Relaxed structures from a DFT study of Se on P's site at the P core of the 30° Shockley partial in InP (F-43m)

They can include metastable forms and reference structures, such as a clean host or a free molecule. Learned potentials proposed many of the starting structures, and made any amorphous part.

The defect in the dipole's cell (In288P287Se, charge +1), relaxed in r2SCAN:
576
Lattice="22.3452 -20.4671 0.9988 21.172 20.4671 -0.9253 0 0 16.707" pbc="T T T"
P 13.006 9.793 -0.406
In 27.549 7.215 -0.256
P 27.511 9.774 -0.257
In 15.435 10.634 -0.275
In 29.904 10.637 -0.343
P 17.895 6.393 -0.228
P 25.142 6.373 -0.196
In 20.316 7.23 -0.193
P 20.284 9.784 -0.206
In 22.698 10.629 -0.202
P 15.467 13.194 -0.248
P 22.698 13.185 -0.161
In 17.89 14.044 -0.171
In 25.102 14.035 -0.197
In 25.22 3.818 -0.136
P 17.965 16.6 -0.076
P 25.127 16.59 -0.112
In 20.387 17.47 -0.054
In 22.946 0.416 0.022
In 15.873 0.458 0.015
P 13.526 -0.447 0.141
In 28.001 -2.979 0.234
P 30.53 -7.227 0.391
P 32.976 -3.74 0.368
In 11.171 -6.582 0.469
In 32.951 -6.319 0.483
P 11.217 -4.059 0.505
P 8.735 -7.284 0.621
In 6.338 -3.004 0.742
In 35.417 -2.927 0.85
P 6.394 -0.441 0.874
In 4.057 0.471 0.996
P 42.964 -0.44 1.103
In 40.569 0.423 1.169
P 4.407 3.005 1.248
P 35.62 -0.395 1.281
In 6.855 3.839 1.305
P 6.922 6.393 1.421
In 35.926 3.881 1.519
P 9.968 -0.63 1.628
P 35.969 6.436 1.559
In 9.358 7.212 1.617
P 11.892 2.93 1.718
P 33.521 3.126 1.69
In 31.144 7.278 1.703
P 31.122 9.828 1.731
In 11.796 10.677 1.664
In 14.303 3.834 1.843
P 14.245 6.387 1.763
P 28.76 6.383 1.827
P 16.654 9.789 1.824
In 26.31 10.624 1.839
In 28.826 3.822 1.887
P 21.524 6.378 1.903
In 16.671 7.233 1.851
In 23.937 7.223 1.893
P 23.903 9.779 1.883
In 19.075 10.635 1.881
P 19.092 13.192 1.921
P 26.304 13.182 1.876
In 21.505 14.045 1.937
P 31.263 -0.454 1.978
P 19.184 2.983 1.952
P 26.426 2.968 1.956
In 21.602 3.825 1.968
P 21.565 16.602 2.031
In 23.973 17.469 2.003
P 24.175 -0.442 2.108
In 12.226 0.424 2.143
In 19.363 0.441 2.131
In 26.579 0.415 2.07
P 16.943 -0.407 2.182
P 19.531 -17.484 2.3
In 21.937 -16.621 2.252
P 22.007 -14.062 2.336
In 24.422 -13.212 2.342
In 22.01 -6.394 2.338
P 21.931 -3.839 2.26
In 24.349 -2.991 2.269
In 17.254 -2.922 2.287
In 33.509 0.659 2.332
In 17.201 -13.202 2.399
P 24.447 -10.652 2.372
P 17.204 -10.642 2.428
In 19.617 -9.807 2.376
In 26.868 -9.806 2.416
P 19.595 -7.246 2.357
P 26.858 -7.248 2.384
Se 14.701 -3.848 2.415
P 29.234 -3.838 2.355
In 31.655 -2.951 2.393
In 14.757 -6.585 2.451
In 29.281 -6.395 2.459
In 9.945 -3.085 2.478
P 31.728 -10.682 2.561
In 12.366 -9.843 2.567
P 12.333 -7.277 2.61
P 34.164 -7.217 2.599
In 7.528 -6.437 2.718
In 36.599 -6.397 2.828
P 7.554 -3.885 2.779
In 7.81 0.44 2.809
P 36.659 -3.839 2.92
In 39.105 -3.008 3.019
P 2.976 -0.439 3.104
P 39.372 -0.459 3.239
In 0.585 0.435 3.164
In 36.981 0.372 3.351
P 8.132 2.935 3.378
P 37.099 2.958 3.572
In 10.586 3.734 3.744
P 10.585 6.314 3.728
In 34.773 7.26 3.665
In 32.379 3.983 3.806
P 32.343 6.513 3.795
In 13.001 7.219 3.833
P 13.006 9.79 3.772
In 29.92 10.65 3.834
In 27.555 7.232 3.917
P 27.521 9.79 3.919
In 15.432 10.64 3.902
P 15.456 13.202 3.929
P 15.527 2.976 3.97
P 30.034 2.966 3.963
In 17.958 3.825 4.028
In 25.22 3.822 4.037
P 17.888 6.378 3.951
P 25.15 6.378 3.978
In 20.309 7.225 3.987
P 20.286 9.781 3.97
In 22.7 10.633 3.975
P 22.714 13.192 4.014
In 17.88 14.043 4.011
In 25.121 14.05 3.979
In 30.124 0.386 4.106
P 22.815 2.97 4.063
P 17.944 16.6 4.114
P 25.188 16.613 4.062
In 20.363 17.464 4.128
P 27.732 -0.452 4.196
P 20.582 -0.436 4.206
In 15.671 0.44 4.249
In 22.981 0.421 4.187
P 23.132 -17.474 4.338
In 25.55 -16.611 4.343
In 20.738 -2.985 4.348
In 18.318 -16.633 4.397
P 25.63 -14.054 4.435
In 20.798 -13.214 4.431
P 23.212 -7.245 4.436
In 18.399 -6.408 4.445
P 18.324 -3.848 4.392
P 25.565 -3.847 4.376
In 27.987 -2.994 4.418
P 13.222 -0.404 4.373
P 18.39 -14.068 4.475
In 28.053 -13.206 4.501
P 20.816 -10.652 4.464
P 28.093 -10.645 4.516
In 16.007 -9.825 4.535
In 23.232 -9.804 4.457
P 15.992 -7.258 4.545
In 25.633 -6.402 4.462
P 32.991 -3.728 4.542
P 13.601 -10.658 4.623
In 30.52 -9.793 4.629
P 30.535 -7.221 4.567
In 13.394 -2.924 4.626
In 11.104 -6.374 4.689
In 32.955 -6.311 4.658
P 11.02 -3.778 4.694
P 8.725 -7.261 4.798
In 6.425 -2.996 4.911
In 35.458 -2.97 5.02
P 6.737 -0.438 5.002
In 4.289 0.43 5.14
In 33.595 0.651 5.131
P 42.884 -0.443 5.293
In 40.493 0.426 5.373
P 4.445 2.983 5.414
P 35.842 -0.472 5.484
In 6.88 3.823 5.464
P 6.933 6.383 5.584
In 35.953 3.89 5.678
P 35.978 6.442 5.742
In 9.363 7.212 5.786
In 11.796 10.678 5.839
P 11.84 2.896 5.925
P 33.565 3.103 5.862
P 14.23 6.364 5.944
In 31.137 7.291 5.902
P 31.124 9.837 5.914
In 14.274 3.803 6.034
In 28.814 3.828 6.03
P 28.755 6.388 6
In 16.659 7.221 6.027
P 16.649 9.78 5.997
In 26.307 10.617 6.017
P 19.192 2.979 6.127
P 26.417 2.969 6.13
In 21.606 3.824 6.144
P 21.527 6.377 6.079
In 23.939 7.22 6.067
P 23.9 9.775 6.059
In 19.071 10.628 6.056
P 19.094 13.186 6.092
P 26.294 13.172 6.06
In 21.508 14.044 6.107
P 31.47 -0.382 6.18
P 21.573 16.602 6.195
In 23.98 17.478 6.161
P 16.973 -0.428 6.286
P 24.148 -0.446 6.3
In 19.373 0.433 6.27
In 26.541 0.415 6.271
In 21.922 -16.618 6.431
P 21.928 -3.841 6.45
P 19.514 -17.481 6.477
P 22.002 -14.059 6.514
In 24.415 -13.2 6.52
P 24.448 -10.642 6.548
P 19.586 -7.239 6.545
In 22.001 -6.397 6.521
P 29.261 -3.815 6.529
In 17.112 -2.971 6.464
In 24.344 -2.994 6.45
In 17.209 -13.199 6.577
P 17.209 -10.642 6.619
In 19.617 -9.798 6.558
In 26.871 -9.796 6.596
P 26.868 -7.236 6.561
In 14.745 -6.429 6.62
In 29.293 -6.377 6.635
P 14.725 -3.867 6.555
In 31.684 -2.906 6.569
In 12.09 0.424 6.585
P 31.73 -10.683 6.735
In 12.371 -9.84 6.707
P 12.353 -7.285 6.707
P 34.162 -7.216 6.776
In 7.519 -6.455 6.91
In 9.903 -3.099 6.939
In 36.596 -6.4 7.018
P 7.514 -3.907 7.003
P 36.647 -3.844 7.128
In 39.085 -2.993 7.208
P 3.006 -0.427 7.193
In 7.674 0.455 7.235
In 0.609 0.436 7.28
P 39.312 -0.442 7.463
In 36.92 0.451 7.606
P 8.089 2.97 7.581
P 9.925 -0.625 7.749
P 37.1 3.007 7.762
In 34.76 7.273 7.842
In 10.556 3.754 7.943
P 10.575 6.329 7.907
P 13.006 9.793 7.947
In 32.365 3.899 7.953
P 32.352 6.455 7.962
In 12.997 7.223 8.01
In 29.904 10.637 8.015
P 15.556 2.981 8.142
P 29.998 2.999 8.128
P 17.895 6.391 8.126
In 27.548 7.215 8.098
P 20.284 9.783 8.147
P 27.511 9.772 8.097
In 15.435 10.634 8.079
P 15.467 13.194 8.105
In 30.179 0.452 8.21
P 22.812 2.968 8.244
In 17.971 3.842 8.198
In 25.22 3.818 8.218
P 25.142 6.372 8.158
In 20.315 7.229 8.162
In 22.697 10.628 8.152
P 22.697 13.184 8.192
In 17.891 14.044 8.183
In 25.101 14.034 8.158
P 25.126 16.59 8.243
P 27.784 -0.435 8.342
P 17.965 16.6 8.278
In 20.387 17.469 8.3
P 20.537 -0.431 8.393
In 22.945 0.416 8.376
In 15.858 0.452 8.392
P 23.139 -17.475 8.503
In 25.559 -16.613 8.501
In 20.709 -2.981 8.523
P 13.523 -0.478 8.495
In 18.33 -16.623 8.584
P 25.633 -14.057 8.6
In 20.801 -13.209 8.611
P 20.822 -10.648 8.641
In 23.235 -9.8 8.636
P 23.218 -7.242 8.612
In 18.366 -6.392 8.628
In 25.638 -6.394 8.637
P 18.299 -3.834 8.558
P 25.579 -3.838 8.551
In 28 -2.979 8.587
P 18.395 -14.062 8.656
In 28.06 -13.219 8.668
P 28.093 -10.655 8.69
In 15.984 -9.803 8.708
P 15.958 -7.242 8.704
P 30.53 -7.227 8.744
P 32.976 -3.74 8.721
In 13.541 -3.03 8.664
P 13.574 -10.633 8.802
In 30.519 -9.799 8.804
In 11.168 -6.572 8.847
In 32.951 -6.319 8.836
P 11.225 -4.054 8.853
P 8.732 -7.286 8.976
In 6.338 -3.004 9.101
In 35.417 -2.927 9.203
P 6.393 -0.441 9.231
In 4.057 0.471 9.351
P 42.964 -0.44 9.456
In 40.569 0.422 9.523
P 35.621 -0.395 9.635
P 4.407 3.005 9.601
In 6.856 3.838 9.66
P 6.922 6.393 9.775
In 35.926 3.881 9.873
P 35.97 6.434 9.913
P 9.974 -0.636 9.991
P 33.521 3.126 10.043
In 9.358 7.212 9.97
In 11.796 10.677 10.017
P 11.892 2.925 10.07
P 14.245 6.388 10.116
In 31.144 7.281 10.056
P 31.128 9.829 10.085
In 14.301 3.834 10.196
In 28.827 3.823 10.241
P 28.761 6.384 10.18
In 16.67 7.233 10.204
In 23.937 7.223 10.246
P 16.654 9.789 10.178
P 23.902 9.779 10.237
In 19.074 10.635 10.234
In 26.309 10.624 10.193
P 26.302 13.181 10.23
P 31.263 -0.454 10.331
P 19.184 2.978 10.306
P 26.427 2.968 10.31
In 21.6 3.824 10.321
P 21.524 6.378 10.257
P 19.091 13.192 10.274
In 21.505 14.045 10.291
In 26.579 0.415 10.423
P 21.565 16.602 10.385
In 23.973 17.469 10.358
P 16.948 -0.425 10.536
P 24.177 -0.442 10.461
In 12.24 0.417 10.498
In 19.351 0.432 10.485
In 21.936 -16.621 10.605
P 21.932 -3.838 10.613
In 17.107 -2.975 10.649
In 24.347 -2.992 10.621
P 19.531 -17.484 10.653
P 22.007 -14.062 10.69
In 24.422 -13.211 10.695
P 24.447 -10.652 10.725
In 19.612 -9.797 10.729
P 19.585 -7.239 10.71
P 26.858 -7.248 10.737
In 21.999 -6.393 10.691
P 29.234 -3.838 10.708
In 31.654 -2.951 10.746
In 33.509 0.658 10.686
In 17.2 -13.199 10.752
P 17.204 -10.642 10.781
In 26.868 -9.806 10.77
In 14.749 -6.411 10.803
In 29.281 -6.395 10.813
P 14.715 -3.852 10.763
In 9.956 -3.1 10.836
P 31.728 -10.682 10.914
In 12.371 -9.828 10.921
P 12.356 -7.274 10.964
P 34.164 -7.217 10.953
In 7.526 -6.438 11.072
P 7.558 -3.885 11.134
In 36.599 -6.397 11.181
In 7.82 0.435 11.162
P 36.659 -3.839 11.273
In 39.105 -3.008 11.372
P 2.975 -0.439 11.458
In 0.585 0.435 11.518
P 39.372 -0.46 11.593
In 36.981 0.372 11.705
P 8.133 2.933 11.731
P 37.099 2.957 11.926
In 34.773 7.26 12.018
In 10.588 3.733 12.094
P 10.585 6.314 12.081
P 32.343 6.513 12.149
P 13.006 9.79 12.125
In 32.379 3.982 12.159
In 13.001 7.219 12.186
In 29.922 10.652 12.184
P 15.527 2.976 12.321
P 30.034 2.966 12.317
P 17.888 6.377 12.304
P 25.151 6.379 12.331
In 20.309 7.225 12.34
In 27.556 7.233 12.27
P 20.286 9.782 12.323
P 27.522 9.791 12.272
In 15.432 10.641 12.256
In 22.7 10.633 12.328
P 15.456 13.202 12.283
In 25.121 14.05 12.333
P 22.816 2.971 12.416
In 17.956 3.823 12.378
In 25.22 3.822 12.39
P 22.714 13.192 12.368
In 17.88 14.043 12.365
P 25.19 16.613 12.417
P 27.732 -0.452 12.55
In 22.981 0.421 12.54
In 30.123 0.386 12.459
P 17.944 16.6 12.468
In 20.362 17.464 12.482
P 20.585 -0.436 12.557
In 15.66 0.435 12.581
P 23.132 -17.474 12.692
In 25.55 -16.611 12.696
P 18.324 -3.842 12.726
P 25.566 -3.847 12.728
In 20.728 -2.986 12.694
P 13.222 -0.432 12.723
In 18.318 -16.633 12.75
P 18.39 -14.068 12.827
P 25.63 -14.054 12.788
In 20.798 -13.213 12.783
P 20.815 -10.651 12.815
In 23.23 -9.803 12.809
P 23.21 -7.245 12.786
In 18.382 -6.397 12.8
In 25.631 -6.402 12.814
In 13.47 -2.982 12.814
In 27.987 -2.994 12.771
In 28.053 -13.206 12.854
P 28.093 -10.645 12.87
In 16.001 -9.808 12.878
P 15.979 -7.252 12.871
P 30.535 -7.221 12.92
P 32.991 -3.728 12.895
P 13.602 -10.66 12.975
In 30.52 -9.793 12.982
In 11.106 -6.364 13.019
In 32.955 -6.311 13.012
P 11.058 -3.77 13.046
P 8.729 -7.259 13.15
In 6.429 -2.997 13.263
In 35.458 -2.97 13.374
P 6.738 -0.439 13.353
In 4.29 0.43 13.492
In 33.595 0.651 13.484
P 42.883 -0.443 13.647
In 40.493 0.427 13.727
P 35.842 -0.472 13.838
P 4.446 2.983 13.767
In 6.881 3.822 13.816
P 6.933 6.382 13.937
In 35.953 3.89 14.031
P 35.978 6.441 14.095
In 9.363 7.211 14.138
P 33.565 3.103 14.216
In 11.796 10.678 14.192
P 11.84 2.897 14.277
P 14.23 6.365 14.298
In 31.137 7.291 14.254
P 31.125 9.837 14.266
In 14.274 3.804 14.382
In 28.815 3.828 14.383
P 21.527 6.378 14.432
P 28.755 6.389 14.353
In 16.659 7.222 14.379
In 23.939 7.221 14.419
P 16.649 9.78 14.35
P 23.901 9.776 14.413
In 19.072 10.628 14.409
In 26.308 10.618 14.369
P 19.094 13.186 14.446
P 26.297 13.174 14.413
P 31.47 -0.382 14.534
P 19.192 2.979 14.479
P 26.417 2.969 14.483
In 21.607 3.825 14.496
In 21.508 14.044 14.461
P 21.573 16.603 14.548
In 23.98 17.478 14.513
P 16.975 -0.429 14.624
In 19.374 0.433 14.616
In 26.541 0.416 14.624
P 24.149 -0.446 14.653
P 19.514 -17.481 14.83
In 21.922 -16.617 14.784
P 21.932 -3.842 14.794
In 17.115 -2.972 14.791
In 24.347 -2.994 14.803
P 22.002 -14.059 14.867
In 17.208 -13.199 14.928
In 24.415 -13.2 14.873
P 24.448 -10.642 14.901
In 19.617 -9.8 14.909
In 26.871 -9.796 14.949
P 19.586 -7.241 14.892
P 26.868 -7.236 14.913
In 14.747 -6.428 14.947
In 22.001 -6.397 14.872
P 14.727 -3.868 14.867
P 29.261 -3.815 14.882
In 31.684 -2.906 14.923
In 12.091 0.418 14.908
P 17.208 -10.641 14.961
P 12.355 -7.285 15.044
In 29.293 -6.377 14.989
P 31.73 -10.683 15.088
In 12.372 -9.84 15.053
P 34.161 -7.216 15.129
In 7.521 -6.455 15.258
In 9.915 -3.101 15.268
In 36.595 -6.4 15.371
P 7.524 -3.906 15.356
P 36.646 -3.844 15.481
P 3.006 -0.427 15.545
In 39.085 -2.993 15.562
In 0.608 0.436 15.634
In 7.676 0.453 15.584
P 39.312 -0.442 15.817
P 8.089 2.968 15.934
In 36.919 0.451 15.96
P 9.931 -0.627 16.093
P 37.1 3.007 16.116
In 34.761 7.272 16.194
In 10.555 3.754 16.292
In 32.365 3.899 16.306
P 10.575 6.328 16.261
P 32.352 6.455 16.314
In 12.997 7.223 16.363
P 15.557 2.984 16.495
P 29.998 3 16.482
In 17.973 3.845 16.548
In 30.179 0.452 16.564
P 22.812 2.968 16.597
P 20.536 -0.432 16.744
P 27.784 -0.435 16.696
P 23.139 -17.475 16.856
In 18.33 -16.623 16.937
In 25.559 -16.613 16.854
P 18.309 -3.844 16.886
P 25.579 -3.838 16.904
In 13.469 -2.981 16.867
In 20.725 -2.981 16.868
P 18.394 -14.06 17.008
P 25.633 -14.057 16.953
In 20.802 -13.211 16.964
In 28.06 -13.219 17.02
P 28.093 -10.655 17.044
P 20.822 -10.65 16.992
In 23.237 -9.801 16.989
P 15.969 -7.246 17.034
P 23.22 -7.242 16.963
In 18.385 -6.404 16.983
In 25.64 -6.395 16.99
In 15.989 -9.82 17.052
P 13.574 -10.632 17.153
In 30.519 -9.799 17.157
